Computed values

[r2SCAN] hexagonal Ga2Ir3K (P6/mmm, hexagonal): net spin moment = 0.08 μB per atom
[our DFT code (r2SCAN)] Be-doped (10^16.87 cm⁻³) GaAs alloyed with 40% GaP and grown at 770 °C with an anion share of 0.5 (remark: an upper limit): common logarithm of the compensating charge per cubic centimetre = 12
[VASP (PBEsol with hybrid band edges)] AlSb containing 10^19.15 Cd atoms/cm³, grown at 700 °C and anion richness 0.8 (0 = anion-poor, 1 = anion-rich): log10 of the hole concentration in cm⁻³ = 19.14, acceptor ionization energy EA = 0.0381 eV, μ − μ_sat = -0.0451 eV
[r2SCAN] tetragonal Pt5Si2 (I4/mmm, tetragonal): enthalpy of formation = -0.67 eV per atom